Simulation summary

r²SCAN predicts that monoclinic KYbW2O8 (C2/c) has an electron effective mass perpendicular to the bc plane of 31 m_e.
r2SCAN+rVV10 shifted to the HSE06 gap gives monoclinic Cd2Br3F (C2/m) a refractive index n (λ → ∞) of 1.84, a high-frequency relative permittivity of 3.40, a RI at 589 nm of 1.89, a double refraction at long wavelengths of 0.018, a birefringence at 589 nm of 0.021 and an Abbe no. of 28.
r²SCAN predicts that tetragonal Mn2Ni9As (P4/mmm) has a bulk modulus B of 189 GPa.
r²SCAN predicts that monoclinic Rb2NpO2F4 (C2/m) has an effective mass of electrons of 28.00 m_e.
r²SCAN predicts that Zr3Ga5 (Cmcm) has a rigidity modulus of 60.2 GPa, a Young's modulus of 155 GPa, a Poisson ratio of 0.28, a density of 7.28 g/cm³, a bulk modulus of 120 GPa and an elastic anisotropy index Aᵁ of 0.18.
r²SCAN gives cubic PdCu7 (Fm-3m) a palladium electric field gradient (Vzz) of 0.00 ×10²¹ V/m².
r²SCAN predicts that orthorhombic ScNiIn (Pmma) has a plasma energy of 3.12 eV, a square root of the mean-square Fermi velocity of 2.93 ×10⁵ m/s, a product of electrical resistivity ρ and carrier mean free path λ of 16.8 ×10⁻¹⁶ Ω m², a smallest principal plasma frequency of 2.25 eV, an ωp,max of 4.34 eV and a ρ × λ (best axis) of 9.18 ×10⁻¹⁶ Ω m².
r2SCAN+U gives LiTiSi2O6 pyroxene an absolute difference between majority- and minority-spin VBM energies of 2.98 eV and an E_CBM(opposite spin) − E_CBM of 0.57 eV.